Calculated properties

compound  space group  case  method  substitution energy E_sub [eV]
B2 CoGa  Pm-3m, No. 221  Sn atom occupying a Co lattice site, 1 out of 16  PET-OMat-S (machine-learned potential)  3.5